Computed values

* Sc6HgAlC2 (space group P4/mmm): GGA-PBEsol volume 17.9 Å³/atom
* tetragonal Cd₃S₂Te (space group I4/mmm): r²SCAN+rVV10 volume 22.7 Å³/atom